* GaInSb$_2$ [#156], V$_{\mathrm{In}}$[0] defect, 36-atom cell, from the pure elements: PET-OMat-S (machine-learned potential) formation energy 1.83 eV
* GeSb2STe3 [R3m]: DFT-LDA (remark: without LO-TO splitting) highest zone-center phonon 216 cm-1
* LaGeSn [#119], (100) facet, 4.3 Å film: DFT-LDA work function 3.76 eV
* PtPdRu$_2$Si$_4$ [#6]: PBE0 calculated widest gap near the Fermi level 1.091 eV, calculated gap between filled and empty levels 1.091 eV
* antiperovskite La$_3$InN [#221], V$_{\mathrm{N}}$[0] defect, 40-atom cell: DFT (r2SCAN) mean outward shift of the defect site's first shell of neighbours 0.121 Å, largest shift of a host atom 0.121 Å
* Pb$_2$SeTe [#166], V$_{\mathrm{Se}}$[0] defect, 28-atom cell: DFT-LDA calculated gap between filled and empty levels 0.225 eV
* anti-Ruddlesden-Popper Sr$_4$Sb$_2$O: DFT (PBE) (remark: doubtful) mean electronic relative permittivity 9.380, long-wavelength refractive index (mean over directions) 3.063
* Sn2AsBr [Pmn21], sheet, 1 layer: rev-vdW-DF2 calculated band gap 0.61 eV